Simulation summary

According to PBEsol, a neutral Ge interstitial in Ba₃Ge₄ (space group Cmmm) (simulation box of 28 atoms) has a largest shift of a host atom of 0.518 Å.

At the WC level, neutral interstitial F in WPtSrO₆ (space group P312) (simulation box of 27 atoms) shows a theoretical gap between filled and empty levels of 0.239 eV.

At the PBEsol level, a neutral Se-site vacancy (8-fold site) in Cu₄CsSe₃ (space group P4/mmm) (simulation box of 32 atoms) shows a density of states within about 0.4 eV of the Fermi level of 0.585 states/eV per atom.

According to HSE06, the (1 0 0) facet of Al₃B₂As₅ (space group Imm2) (7.4 Å thick layer) has a theoretical band gap of 1.08 eV.

According to r²SCAN+D3(BJ), a sheet of MgPSe3 (space group R-3) (3 layers) has a hole mass (harmonic mean over directions) of 0.569 m_e.

According to HSE06, W2NiIr3Co2 (space group Pm) (remark: doubtful: the cells may be in different spin or electronic states, so their differences needn't come from the stated change) has a density of states within about 0.4 eV of the Fermi level of 0.447 states/eV per atom and an energy of mixing from WIr2Co and WNi2Co in the Ama2 structure of 167.8 meV/atom.

At the r²SCAN level, a P dopant on a Se site (site 2 of 2) in InY₄Se₃ (space group I4/mmm) (1/15 substitution) shows a substitution energy of 0.29 eV.

According to PBEsol, a neutral Ba interstitial in NiBa₃N₂O (space group P4/mmm) (simulation box of 28 atoms) (remark: doubtful: the moment doesn't fit the electron count, so bands are partly filled on this k-mesh) has a density of states within about 0.4 eV of the Fermi level of 0.382 states/eV per atom, a spin polarisation near the Fermi level of -24.79 %, a net spin moment of the cell of 5.694 μB and a largest spin moment on one atom of 0.860 μB.

According to HSE06, the (0 0 1) facet of SnIn (space group Pmmn) (20.1 Å thick layer) (remark: doubtful: it includes the strain energy of another functional's geometry) has a surface energy of 0.33 J/m².

At the LDA level, a neutral N-site vacancy (site 3 of 4) in GaSc₇N₈ (space group C2/m) (relative to the pure elements, supercell of 32 atoms) (remark: doubtful: it includes the strain energy of another functional's geometry) shows a defect formation energy of 4.21 eV.

According to HSE12s, the (0 1 0) facet of LaSeO₃F (space group P2₁/m) (11.1 Å thick layer) (remark: doubtful: the cells may differ in a second way, such as a distortion that only some of them made, so their differences needn't come from the stated change) has an ionization potential of 7.42 eV.

According to r²SCAN, the (1 0 0) facet of AlCuLaSi₂ (space group I4̄m2) (8.1 Å thick layer) (remark: doubtful) has a density of states within about 0.2 eV of the Fermi level of 0.306 states/eV per atom.